DFT results

formula; symmetry; system; theory; average DOS within approximately ±0.4 eV of the Fermi level [states/eV per atom]
Pt5SSe8Te; P3m1, No. 156; V_Pt[0] (site 5 of 5), supercell size: 45 atoms; rev-vdW-DF2; 0.345
WSiC2; R3m, No. 160; -; HSE06 hybrid DFT; 0.277
Ti2Nb8Ge3Si3; P1; -; HSE06 hybrid DFT; 0.485
Sn3GeSi10; Cm, No. 8; Bi_Si (site 9 of 10), substituted fraction x = 1/50; optPBE-vdW; 0.140